Computed values

[DFT (r2SCAN)] tetragonal Rh2PdIn4 (space group #139): Pd–In nearest-neighbor distance = 2.77 Å, Rh–In nearest-neighbor distance = 2.77 Å
[DFT (r2SCAN)] orthorhombic Y3Si2 (space group #71): minimum Si–Si interatomic distance = 2.46 Å, Y–Si nearest-neighbor distance = 2.87 Å